First-principles data

orthorhombic Mo3Nb4Ti [Pmmm, no. 47], (1 1 2) surface plane
functional: DFT-r2SCAN
surface energy: 2.5 J m-2

hexagonal Sc6Te2Zn [P-62m, no. 189], (10-10) surface plane
functional: DFT (LDA)
surface energy: 1.1 J m-2

YZrGa3 [Immm], (001) surface
functional: DFT-r2SCAN
surface energy: 0.9 J m-2

Cd3In2Se6 [R3], (11-20) surface
functional: r2SCAN+rVV10
surface energy: 0.5 J m-2

orthorhombic AlIn2P3 [Imm2, no. 44], (1 1 0) surface plane
functional: DFT-r2SCAN
surface energy: 1.0 J m-2

rhombohedral AlCdSbTe [R3m, no. 160], (10-14) surface plane
functional: r2SCAN+rVV10
surface energy: 0.7 J m-2

ScCo [Pm-3m], (221) surface
functional: DFT-r2SCAN
surface energy: 2.1 J m-2

Mn2AgZn9 [P4/mmm], (001) surface
functional: DFT-r2SCAN
surface energy: 1.1 J m-2

tetragonal Nb8Tc [I4/mmm, no. 139], (1 0 1) surface plane
functional: DFT-r2SCAN
surface energy: 2.6 J m-2

tetragonal AlSb2Te [P4/mmm, no. 123], (2 1 1) surface plane
functional: r2SCAN+rVV10
surface energy: 0.4 J m-2

cubic Co3InN [Pm-3m, no. 221], (1 0 0) surface plane
functional: DFT-r2SCAN
surface energy: 1.4 J m-2

orthorhombic PtSrZn [Pnma, no. 62], (1 0 0) surface plane
functional: DFT-r2SCAN
surface energy: 0.9 J m-2

rhombohedral Bi3LuO6 [R-3, no. 148], (11-20) surface plane
functional: DFT-r2SCAN
surface energy: 0.2 J m-2

hexagonal P4Ru6Zr [P-6m2, no. 187], (21-31) surface plane
functional: DFT-r2SCAN
surface energy: 2.2 J m-2

LaTeCl [Pnma], (101) surface
functional: r2SCAN+rVV10
surface energy: 0.7 J m-2

zircon-type holmium(III) arsenate, (1 0 0) surface plane
functional: r2SCAN+rVV10
surface energy: 0.9 J m-2

cubic Ca3Cu4Zn4 [I-43m, no. 217], (3 1 0) surface plane
functional: DFT-r2SCAN
surface energy: 1.1 J m-2

rhombohedral Ba2O6SrTe [R-3, no. 148], (01-12) surface plane
functional: DFT-r2SCAN
surface energy: 1.0 J m-2

hexagonal CuGeSc [P-62m, no. 189], (10-11) surface plane
functional: DFT-r2SCAN
surface energy: 1.7 J m-2

orthorhombic B2Ni5Y [Immm, no. 71], (1 0 0) surface plane, spin-restricted
functional: DFT-r2SCAN
surface energy: 2.2 J m-2

VO [Pmmn], (201) surface
functional: DFT-r2SCAN
surface energy: 1.9 J m-2

monoclinic Ca4Rh3 [C2/c, no. 15], (1 1 0) surface plane
functional: DFT-r2SCAN
surface energy: 0.7 J m-2

CdZnSi2As4 [I-4], (101) surface
functional: r2SCAN+rVV10
surface energy: 0.9 J m-2

orthorhombic Cu4Ge4Sr3 [Immm, no. 71], (0 1 7) surface plane
functional: DFT-r2SCAN
surface energy: 0.8 J m-2